Task: estimate the rev-vdW-DF2 result for CH3CH adsorbed on Si-terminated Mo5Si3(110).
Answer: adsorbate net charge from Bader charge analysis -1.17 e, adsorption-induced work function change at a coverage of one adsorbate per 1.01 nm² -0.39 eV and highest harmonic wavenumber of the adsorbate 2993 cm^-1

Task: estimate the rev-vdW-DF2 on r2SCAN+rVV10 geometries result for the reaction Si-O + NH3 → Si-NH2 + H-O of one molecule with one Si-O bond in amorphous SiO_x (x = 1.75) in a supercell of composition Si40O70 (for a representative 1.63 Å Si–O bond, attacked Si coordinated by 3 O and 1 Si, leaving O by 2 Si, Si–O–Si angle 147°) (remark: barely checked against measurements; the glass is a bond-switching model; other bonds change too; probably about 0.2 eV too low, to judge by coupled cluster on molecules; includes the molecule's move from another atom, where it may react more easily; the attacked bond doesn't fully break).
Answer: transition-state energy above the molecule's lowest state beside the bond 1.86 eV

Task: estimate the DFT (r2SCAN) result for Si-site Mo at the (110) twin boundary in NiSi (MnP structure type) (solute replacing Si at 3.3 Å from the GB plane, coverage of 1 atom per 0.68 nm²) (remark: not checked against measurements).
Answer: E_seg relative to a substitutional site in bulk NiSi (negative if bound) -0.48 eV

Task: estimate the r2SCAN + T-matrix and Boltzmann transport result for a Sb_Ga center in GaP (charge state +2, free-carrier scattering neglected, defect concentration 1 × 10²⁰ cm⁻³) (remark: this method missed its lab check on dopants that give free carriers; the defect's scattering is probably a little low).
Answer: 300 K lattice thermal conductivity with phonon MFPs boundary-limited to 20 nm 6.56 W/(m·K), 300 K lattice thermal conductivity with phonon MFPs boundary-limited to 100 nm 15.3 W/(m·K) and 300 K lattice thermal conductivity with phonon MFPs boundary-limited to 1000 nm 33.5 W/(m·K)

Task: estimate the hybrid DFT (HSE06) result for a B_i center in GaAs (in the energetically most favorable arrangement on its migration route) (remark: a rival form or path lies close; the same calculation in r2SCAN missed its lab check).
Answer: Ω_rel for q = +1 with EF at the valence-band maximum 18.7 Å^3 and Ω_rel for q = +1 with EF at the conduction-band minimum 37.4 Å^3

Q: What does r2SCAN + T-matrix and Boltzmann transport give for C on Al's site in wurtzite AlN (P63mc) (charge -1, C relaxed off the site, no free-carrier scattering, 1e20 defects/cm³, 300 K, relaxation-time approximation) (remark: this method missed its lab check on dopants that give free carriers; the defect's scattering is probably a little low)?
A: The frequency at which the cumulative κL reaches 50% of its total is 3.4 THz and the cutoff phonon mean free path for 50% accumulation of κ_lat is 570 nm.

Task: estimate the DFT (r2SCAN) result for W on Al's site in RuAl (Pm-3m).
Answer: ΔV_rel, 216-site supercell 3.4 Å^3, distance from the point-defect atom to the closest ruthenium atom 2.59 Å and Bader charge of the W defect atom 0.91 e

Task: estimate the DFT (r2SCAN) result for O vacancy in a-InGaZnO4 (quench rate 270 K/ps) (number of atoms: 168, sample index: 2, Fermi level: CBM, reference: ½O2) (remark: a learned potential made the glass; not checked against measurements).
Answer: formation energy of the energetically most favourable site, charge 0 2.69 eV

Q: What does harmonic transition-state theory on RPBE//rev-vdW-DF2 give for the reaction CHCHCH* → C2H2* + CH* on Si-terminated tetragonal MoSi2(112) (remark: the surface itself rearranges)?
A: The lg(k_fwd/s⁻¹) at 200 °C is 0.1, the lg(k_fwd/s⁻¹) at 300 °C is 2.3, the lg(k_fwd/s⁻¹) at 400 °C is 3.9 and the log10 of the reverse rate constant in s⁻¹ at 300 °C, per site at unit coverages is 2.4.

Task: estimate the r2SCAN+rVV10 result for antipolar orthorhombic Hf0.5Zr0.5O2 (Pbca) with 12.5% of the cations replaced by Nb and 6.25% of the anions by N (0 GPa, Hf14Zr14Nb4O60N4 quasirandom supercell, single configuration) (remark: not checked against measurements).
Answer: theoretical band gap (counting any defect levels) 2.81 eV

Q: What does DFT (r2SCAN) give for an O atom (bonded to 1 Ga and 3 Zn; 3.92 Å from the defect) at interstitial H (charge +1; as a hydroxyl; nearest metals Ga at 2.3 Å, Zn at 2.4 Å, Zn at 2.5 Å, Zn at 2.6 Å and In at 3.1 Å) in amorphous In-Ga-Zn-O (In:Ga:Zn = 1:1:2) (remark: not checked against measurements; a learned potential made the glass; without the cell's charged background, about 0.2 eV higher per unit of positive charge; with the core hole its sign may differ)?
A: The ΔEB(O 1s, initial state) with respect to the pristine-film O average is 0.58 eV and the initial-state O 1s core-level binding energy shift relative to the same atom in the defect-free structure is 0.14 eV.

Q: What does DFT (r2SCAN) give for a Zn atom (bonded to 4 O; 3.55 Å from the defect) at an O vacancy (charge 0; the missing O was bonded to 1 In and 3 Zn; nearest metals In at 1.5 Å, Zn at 1.7 Å, Zn at 2.4 Å, Zn at 2.4 Å and In at 3.4 Å) in In-Zn-O in the amorphous phase (In:Zn at. ratio 1:1) (remark: not checked against measurements; a learned potential made the glass; with the core hole its sign may differ)?
A: The ΔEB(Zn 1s, initial state) with respect to the pristine-film Zn average is 0.22 eV and the initial-state Zn 1s core-level binding energy shift relative to the same atom in the defect-free structure is 0.13 eV.

Task: estimate the DFT (r2SCAN) result for a V_O-V_O pair in cubic Sc2O3 (most favourable atomic arrangement for each defect charge) (remark: the supercell may bias an open shell's anisotropy; not checked against measurements).
Answer: min eig(Pij), elastic dipole tensor, q = +1, EF − E_VBM = 0 (positive for expansion) -1.8 eV, intermediate principal value of the force dipole tensor (elastic dipole, positive for dilation of the crystal) in the +1 charge state, EF at the valence band top 1.4 eV and largest principal value of the elastic dipole tensor in charge state +1 with the Fermi level at the VBM (positive for lattice expansion) 3.5 eV

Q: What does rev-vdW-DF2 give for SiH3SiHSiH3* on the Si-terminated RhSi(011) surface (MnP structure type, axes b < a < c) (remark: this method missed its lab check; an adsorbate has partly split)?
A: The E_f (vs. SiH4(g), H2(g)) is -1.84 eV.

Task: estimate the DFT-PBEsol result for a rutile TiO2 supercell (8 formula units) containing 1 interstitial H plus 1 Al substituting for Ti (most stable structure found, P1 symmetry, monodomain (101) film epitaxially constrained to MoO2, axes referred to ideal rutile, evaluated at fixed strain and 0 K) (remark: the same calculation in r2SCAN+rVV10 missed its lab check; for one orientation of the dopants; the cell is polar, so this may be a frozen ferroelectric's response; undoped rutile TiO2 comes out much too soft).
Answer: out-of-plane εr between E = −1 and +1 MV/cm 74.3, out-of-plane ΔP at 1 MV/cm (stiffer polarity) 6.36 μC/cm2 and energy density ∫E dP on charging to 1 MV/cm in the stiffer of the two out-of-plane directions 3.14 J/cm³

Task: estimate the ωB97M-V/SMD//B3LYP-D4 with 12 explicit outer waters and a learned potential's vibrations result for the aqueous conversion of [VO2(H2PO4)(OH)]⁻ (tetrahedral, singlet, ligand bound by 1 phosphoryl O, protonated at phosphoryl O ×2) to [VO2(HPO4)(H2O)]⁻ (trigonal bipyramidal, singlet, ligand bound by 2 phosphoryl O, protonated at phosphoryl O) (balanced by liquid water; ligand, in any protonation state: phosphate) (remark: not checked against measurements; unsure by about 10 kJ/mol).
Answer: change in standard Gibbs free energy at 25 °C 14.0 kJ/mol